First-principles data

Crystal, Case, Method, Remark, Fermi level above the 4H-SiC VBM at which charge states -1 and -2 have equal formation energy [eV]
carbon interstitial (C_i) in the vicinity of the SiO2–4H-SiC(1-100) interface, "within the a-SiO2 film, 5.7 Å away from interface no. 1, (1 O, 1 Si)-coordinated at net charge +2, (1 O, 2 Si)-coordinated at net charge -2", r2SCAN, one site in one model; one charge is only metastable; a lower electronic state wasn't relaxed; includes a wider rearrangement of the stack; the defect moves or rebonds away from this site; the same calculation in HSE06 missed its lab check, 3.69